crystal	symmetry	system	method	result
GaAlSb2	P-4m2	Cl_Sb center, ordered phase of the alloy	r2SCAN+rVV10	Bader charge on Cl for defect charge state q = +2 -0.90 e; Bader charge on Cl for defect charge state q = 0 -0.95 e; Bader charge on Cl for defect charge state q = -1 -0.96 e
MgZnSe2	P-4m2	Cl_Se center, ordered phase of the alloy	r2SCAN+rVV10	Bader charge on Cl for defect charge state q = +1 -0.86 e